Simulation summary

GGA-PBEsol run on Mn-doped Σ3 (112)[1-10] symmetric tilt grain boundary of fcc Cu, one solute atom per 0.63 nm² (remark: only its sign in r2SCAN was checked against measurements) finished: Rice-Wang strengthening energy per solute atom (positive = strengthening, negative = embrittling), solute in its most stable site on either fracture surface = 0.15 eV
r2SCAN meta-GGA run on Nb solute atom in the [001]-tilt Σ5 (310) symmetric grain boundary of bcc Mo, one solute atom per 0.78 nm² (remark: only its sign was checked against measurements) finished: Rice-Wang strengthening energy per solute atom (positive = strengthening, negative = embrittling), solute in its most stable site on either fracture surface = -0.14 eV, solute-induced change in work of separation, with the solute at its most stable site on either fracture surface = -0.03 J m⁻²
r2SCAN meta-GGA run on interstitial C at the coincidence interface of Si-terminated CoSi2(111) with β-Si3N4(0001), one solute atom per 0.49 nm², matched at 4:1 surface cells, rotated by 0°, Si3N4 strained by -1.2% and -1.2% (remark: this method missed its lab check; an idealized interface, with no sites tried inside the Si3N4; the fracture surfaces are metastable; includes a transfer of charge that parted faces wouldn't have) finished: Rice-Wang change in work of separation per solute atom, solute on the Si3N4 fracture surface (negative if embrittling) = -0.41 eV, change in work of separation per unit area, solute on the Si3N4 fracture surface = -0.13 J m⁻²
r2SCAN meta-GGA run on Mn substituting for Al at the Σ3 (111)[1-10] symmetric tilt grain boundary in RuAl with the CsCl structure, one solute atom per 0.62 nm² (remark: not checked against measurements; the fracture surfaces are metastable) finished: Rice-Wang strengthening energy per solute atom (positive = strengthening, negative = embrittling), solute in its most stable site on either fracture surface = -0.10 eV, solute-induced change in work of separation, with the solute at its most stable site on either fracture surface = -0.03 J m⁻², free surface segregation energy E_seg (bulk RuAl substitutional reference, solute in its lowest-energy site on either fracture surface, exothermic negative) = -0.09 eV
r2SCAN meta-GGA run on B at the coincidence interface of Ru(0001) with Al-terminated α-Al2O3(0001), one solute atom per 0.76 nm², matched at 3:1 surface cells, rotated by 30°, Al2O3 strained by -1.6% and -1.6% (remark: this method missed its lab check; an idealized interface, with no sites tried inside the Al2O3; the cell's two interfaces act on each other across the thin layer; a lower structure may exist) finished: Δ(2γ_int) per solute atom in the Rice-Wang model, solute on the Ru fracture surface (negative = embrittling) = -0.84 eV, solute-induced change in work of separation, with the solute on the Ru side after fracture = -0.18 J m⁻²
GGA-PBEsol run on Mn at the Rh/TaN coincidence phase boundary, (111) plane of Rh against the Ta-terminated (0001) plane of WC-type TaN, one solute atom per 1.00 nm², matched at 16:13 surface cells, rotated by 13.9°, TaN strained by 1.5% and 1.5% (remark: the same calculation in r2SCAN missed its lab check; an idealized interface, with no sites tried inside the TaN; the conductor would break within itself first) finished: Δ(2γ_int) per solute atom in the Rice-Wang model, solute on the Rh fracture surface (negative = embrittling) = -0.05 eV
RPBE run on S substituting for Al at the (101)[010] symmetric tilt grain boundary in θ-CuAl2, one solute atom per 0.92 nm² (remark: not checked against measurements; a lower structure of the clean boundary exists) finished: Rice-Wang strengthening energy per solute atom (positive = strengthening, negative = embrittling), solute in its most stable site on either fracture surface = -0.79 eV
RPBE run on interfacial hydrogen interstitial in coincidence-matched CoSi2(111)/3C-SiC(111) with Si termination on both slabs, one solute atom per 1.10 nm², matched at 9:13 surface cells, rotated by 13.9°, SiC strained by 1.5% and 1.5% (remark: the same calculation in r2SCAN missed its lab check; an idealized interface, with no sites tried inside the SiC) finished: Rice-Wang change in work of separation per solute atom, solute on the CoSi2 fracture surface (negative if embrittling) = -0.27 eV
r2SCAN meta-GGA run on interstitial B at the coincidence interface of Si-terminated NiSi2(111) with Ti-terminated TiN(111), one solute atom per 0.88 nm², matched at 7:12 surface cells, rotated by 10.9°, TiN strained by -2.8% and -2.8% (remark: this method missed its lab check; an idealized interface, with no sites tried inside the TiN; the conductor would break within itself first; a host atom has crossed to the other face) finished: Rice-Wang change in work of separation per solute atom, solute on the NiSi2 fracture surface (negative if embrittling) = 0.26 eV, change in work of separation per unit area, solute on the NiSi2 fracture surface = 0.05 J m⁻²
RPBE run on Si at the (10-12)[1-210] symmetric tilt grain boundary in hcp Ru, one solute atom per 0.69 nm² (remark: only its sign in r2SCAN was checked against measurements) finished: Rice-Wang strengthening energy per solute atom (positive = strengthening, negative = embrittling), solute in its most stable site on either fracture surface = -0.48 eV
GGA-PBEsol run on In at the Cu(111)/Ru(0001) coincidence interface, one solute atom per 0.72 nm², matched at 13:12 surface cells, rotated by 16.1°, Ru strained by -2.7% and -2.7% (remark: the same calculation in r2SCAN missed its lab check; an idealized interface, with no sites tried inside the Ru; the conductor would break within itself first) finished: Δ(2γ_int) per solute atom in the Rice-Wang model, solute on the Ru fracture surface (negative = embrittling) = -0.75 eV
r2SCAN meta-GGA run on B substituting for Si at the Σ9 (221)[1-10] symmetric tilt grain boundary in fluorite CoSi2, one solute atom per 1.27 nm² (remark: not checked against measurements) finished: Rice-Wang strengthening energy per solute atom (positive = strengthening, negative = embrittling), solute in its most stable site on either fracture surface = 0.16 eV, solute-induced change in work of separation, with the solute at its most stable site on either fracture surface = 0.02 J m⁻², free surface segregation energy E_seg (bulk CoSi2 substitutional reference, solute in its lowest-energy site on either fracture surface, exothermic negative) = -1.01 eV